First-principles data

| compound | case | theory | remark | result |
|---|---|---|---|---|
| reaction AlH3(N(CH3)3)* → AlH3* + N(CH3)3* on Al/Ni-terminated NiAl(110) precovered with 22.4 Ni per nm² | 0.94 nm² cell | harmonic transition-state theory on optB88-vdW//rev-vdW-DF2 | the same calculation in rev-vdW-DF2 missed its lab check on clean surfaces' barriers; the barrier may be far too high, as the path may not begin at the reactant's lowest pose; only an estimate, as no saddle converged; may be too fast, as any rise to the separated fragments isn't counted | log10 of the reaction probability per collision from the gas (300 °C) 0.0 |
| wurtzite Al₀.₇₅Sc₀.₂₅N alloyed with Ca and Si at 2.08% and 2.08% of the cation sites, respectively | stress-free, one quasi-random Al34Sc12SiCaN48 cell | LDA | the same calculation in r2SCAN+rVV10 missed its lab check | electromechanical coupling kt² 17.8 % |
| Ag at the Σ7 (321)[-111] symmetric tilt grain boundary in bcc Mo | one solute atom per 0.93 nm² | RPBE | the same calculation in r2SCAN missed its lab check | segregation energy from a substitutional site in bulk Mo (negative if bound) (most stable site) -0.84 eV |
| hydroxylated MgO(111), with 13.1 bridging OH per nm² | O atom (in C2F3O2; bonded to C; accepting 2 H bonds from O) of the adsorbed product of the step OH* + CF3COOH → O2CCF3* + H2O, coverage 1.09 per nm² | r2SCAN ΔSCF on r2SCAN+rVV10 geometries | its lab check passed, but had no case like this; the product may have lower forms | initial-state part of the O 1s shift (relative to the substrate's own line) 2.70 eV |
| gas-phase dissociative electron attachment e⁻ + BH2(NMe3) → BH2⁻ + NMe3 | - | CCSD(T)//ωB97X-D3(BJ) | not checked against measurements; a ground state's spin is unsure | thermochemical threshold energy at 0 K 1.46 eV |
| free-standing HfO₂(111) (cubic P-43m parent phase, thickness of 3 cation layers) | bare, held to its symmetry | r2SCAN+rVV10 | not checked against measurements; keeps its phase only while its symmetry is held | spacing between cation layers 1 and 2 (counted from the face with the higher vacuum level) 2.873 Å; spacing between cation layers 2 and 3 (counted from the face with the higher vacuum level) 2.873 Å |
| gas-phase reaction Al(CH3)Br2 → AlBr2 + CH3 | - | a collision-limit estimate on ωB97M(2)//PBE0-D3(BJ) with Lindemann falloff | not checked against measurements | log10 of an upper bound on the rate constant in s⁻¹ (300 °C, in 100 Pa of N2) -13.9 |
| the reaction NH3* → NH2* + H* on Ru(0001) precovered with 1.9 acac per nm² | 1.59 nm² cell, acac: acetylacetonate | rev-vdW-DF2 | this method missed its lab check on clean surfaces' barriers; the barrier may be too high, as the path starts above the reactants' lowest state; the clean surface's cell may differ in width | energy of the transition state less that on the clean surface, both relative to the gas 0.13 eV |
| isolated platinum adatom on an unsupported 2H-WSe₂ monolayer | - | r2SCAN+rVV10 | not checked against measurements | binding energy of the free neutral atom to the sheet (positive if bound) 2.69 eV |
| the reaction CH3CH* → CH3* + CH* on Rh(111) | - | harmonic transition-state theory on r2SCAN+rVV10//rev-vdW-DF2 | the same calculation in rev-vdW-DF2 missed its lab check on barriers; the slab's lower magnetic state isn't used | log10 of the forward rate constant in s⁻¹ (200 °C) 3.1; log10 of the forward rate constant in s⁻¹ (300 °C) 4.8; log10 of the forward rate constant in s⁻¹ (400 °C) 6.0; log10 of the backward rate constant in s⁻¹ (300 °C, per site at unit coverages) 1.6 |
| α-cristobalite SiO2(101) with 4.9 single silanols per nm² | O atom (bonded to C and Al; accepting 2 H bonds from O) of intact adsorbed AlMe2(OiPr), coverage 0.61 per nm² | HSE06 ΔSCF on r2SCAN+rVV10 geometries | its lab check passed, but had no case like this | core-level O 1s binding energy (from the vacuum level of the adsorbate-free surface, calibrated to one measured line) 536.81 eV; core-level O 1s binding-energy shift (relative to the substrate's own line) -1.14 eV |
| amorphous indium-zinc oxide (1:5 In:Zn) | O atom (bonded to 4 Zn at 1.94 to 2.05 Å), defect-free, quenched sample 2 | LAK on r2SCAN geometries | such values missed their lab check; a learned potential made the glass; the sign means little, as η is near 1 | quadrupole coupling C_Q of ¹⁷O 2.03 MHz |
| α-alumina | substitutional La impurity at the Al site, charge +2, spin 1, about C1 symmetry, nucleus: Al with 6 O at 1.78 to 2.07 Å, 2.0 Å from the atom with the most spin, mean of 2 alike | r2SCAN on HSE06 geometries | - | quadrupole coupling eQVzz/h of ²⁷Al 5.70 MHz; net spin on the atom (in its Voronoi cell) -0.006 electrons |
| pristine Cu(111) | reaction Hf(OtBu)4 → C16H35HfO4* + H* (by C-H scission; Hf(OtBu)4 = tetrakis(tert-butoxo)hafnium) at a full inhibitor layer of pyridine (bound by pyridine → C5H4N* + ½ H2; 4.7 per nm²), less one molecule per cell,, 1.48 nm² cell | r2SCAN+rVV10 | - | Bader charge of the reacting Cu atom at the transition state 0.19 e; Bader charge of the reacting C atom at the transition state -0.18 e; Bader charge of the reacting H atom at the transition state -0.13 e |
| migration of one CH₃CH(CH₂)CH₃ group from surface-bound Al(CH₃CH(CH₂)CH₃)3F to surface-bound TiF₃ to produce Al(CH₃CH(CH₂)CH₃)2F* and Ti(CH₃CH(CH₂)CH₃)F₃* on the Al-terminated Al₃Ti(110) slab | - | harmonic transition-state theory on rev-vdW-DF2 | this method missed its lab check on barriers; the barrier may be too low, as DFT didn't follow the whole path | log10 of the forward rate constant in s⁻¹ (200 °C, per site at unit coverages) 7.8; log10 of the forward rate constant in s⁻¹ (300 °C, per site at unit coverages) 8.6; log10 of the forward rate constant in s⁻¹ (400 °C, per site at unit coverages) 9.2; log10 of the backward rate constant in s⁻¹ (300 °C, per site at unit coverages) 2.3 |
| amorphous indium-zinc oxide (1:2 In:Zn) | O atom (bonded to 1 In and 3 Zn; 3.25 Å from the defect) at an O vacancy holding two H (charge +2; as one H on metal and a hydroxyl; the missing O was bonded to 2 In and 2 Zn; nearest metals Zn at 2.0 Å, In at 2.1 Å, In at 2.6 Å, Zn at 3.0 Å and Zn at 3.0 Å) | LAK on r2SCAN geometries | such values missed their lab check; a learned potential made the glass; the sign means little, as η is near 1 | quadrupole coupling C_Q of ¹⁷O 2.15 MHz |
| S replacing Ti at the (011) twin boundary of C54-type TiSi₂ | 0.88 solute atoms per nm², with a the shortest axis and c the longest | LAK + Landauer transport | the same calculation in r2SCAN missed its lab check on pure metals' clean boundaries; may not be converged | specific resistance added to the clean boundary's 0.331 fΩ m²; specific resistance 1.14 fΩ m²; mean electron reflection probability 41.3 %; Landauer conductance per area 0.3611 ×10¹⁵ S/m² |
| Cl-passivated Si₀.₅Ge₀.₅(100)-2×1 (1 Cl/dimer atom) at an added O coverage of 6.5 atoms nm⁻² | reaction 1/2 O2(g) → O(surface), 1.23 nm² cell | rev-vdW-DF2//r2SCAN+rVV10 | r2SCAN+rVV10 missed its lab check on metals; a rebuilt layer, which a real surface needn't reach; one random arrangement of the alloy | mean reaction energy (from zero up to this coverage) -3.73 eV; mean reaction energy (from 3.3 per nm² up to this coverage) -3.84 eV |
| the aqueous cleavage of the Si-Br bond of Si(SiH3)3-Br (a cluster model of silicon after a halogen's etch) by water | 3 further explicit waters, in pure water, associative path | ωB97M-V/C-PCM//B3LYP-D4 | this method missed its lab check; the change with temperature is unreliable; rough, as its top isn't a saddle | log10 of the Eyring rate per bond in s⁻¹ (80 °C, in pure water) 7.7; log10 of the Eyring rate per bond in s⁻¹ (160 °C, in pure water) 7.5 |
| the gas-phase reaction GeCl2(SMe2) → GeCl2 + Me2S | - | a collision-limit estimate on ωB97M-V//PBE0-D3(BJ) | not checked against measurements | log10 of an upper bound on the high-pressure rate constant in s⁻¹ (200 °C) 9.6; log10 of an upper bound on the high-pressure rate constant in s⁻¹ (300 °C) 11.0; log10 of an upper bound on the high-pressure rate constant in s⁻¹ (400 °C) 12.0 |
| regular Al-O bond near the a-Al₂O₃/a-InGaZn₄O₇ interface | 2.9 Å into the amorphous Al2O3 from interface 1, total charge 0, reaction: Al-O + H2 → Al-H + H-O | HSE06 | one path at one site in one model; not checked against measurements | reverse barrier 0.19 eV |
| amorphous InGaZnO4 of low density (5.53 g/cm³) | Zn atom (bonded to 4 O; 3.54 Å from the defect) at interstitial H (charge -1; as H on metal; nearest metals Zn at 1.7 Å, In at 1.9 Å, Zn at 3.0 Å, Ga at 3.3 Å and Ga at 3.5 Å) | HSE06 on r2SCAN geometries | such values missed their lab check; a learned potential made the glass; usually not the lowest form at this charge | quadrupole coupling C_Q of ⁶⁷Zn 44.2 MHz |
| gas-phase dissociative ionization e⁻ + TeMe(vinyl) → Te(vinyl)⁺ + CH3 + 2 e⁻ | - | PBE0-D3(BJ)//ωB97X-D3(BJ) | not checked against measurements | thermochemical threshold energy at 0 K 10.42 eV |
| Ge-H hydrolysis of GeH(GeH₃)₂-H by H2O (Ge cluster model, aqueous) | 3 further explicit waters, in pure water, direct path with no adduct | r2SCAN-D4/SMD//B3LYP-D4 | this method missed its lab check | Gibbs energy of the reactant complex relative to the separated reactants (25 °C) 21.0 kJ/mol; Gibbs energy of the transition state relative to the separated reactants (Ge-O forms, Ge-H breaks and 4 H transfers, 25 °C) 167.4 kJ/mol; Gibbs energy of the product complex relative to the separated reactants (25 °C) 17.5 kJ/mol |